Computed values

D022 NbPd3 (I4/mmm) / r²SCAN (remark: without LO-TO splitting) / highest phonon wavenumber at q = 0 (without LO–TO splitting): 207 1/cm
tetragonal Y2NBi (P4/nmm) / GGA-PBEsol (remark: without LO-TO splitting) / highest phonon wavenumber at q = 0 (without LO–TO splitting): 504 1/cm
Cu6SnTeSe4S4 (Imm2) / r²SCAN (remark: without LO-TO splitting) / highest phonon wavenumber at q = 0 (without LO–TO splitting): 352 1/cm
trigonal ScLaPt2Al2 (P-3m1), at 8 GPa / GGA-PBEsol (remark: without LO-TO splitting) / highest phonon wavenumber at q = 0 (without LO–TO splitting): 356 1/cm
SrPb5Te6 (C2/m), +4.5% biaxial strain in the (010) plane / r²SCAN (remark: without LO-TO splitting) / highest phonon wavenumber at q = 0 (without LO–TO splitting): 116 1/cm
tetragonal Zn4As2IBr (I-4), biaxially strained by -1.6% in the (100) plane / r²SCAN (remark: without LO-TO splitting) / highest phonon wavenumber at q = 0 (without LO–TO splitting): 299 1/cm
rhombohedral Li2HfCl6 (R-3), under uniaxial strain of -1% in the [11-20] direction / rVV10 (remark: without LO-TO splitting) / highest phonon wavenumber at q = 0 (without LO–TO splitting): 319 1/cm
tetragonal Cs2AsCl5 (I4mm), lattice fixed to that of Fr2AsCl5 / r²SCAN (remark: without LO-TO splitting) / highest phonon wavenumber at q = 0 (without LO–TO splitting): 366 1/cm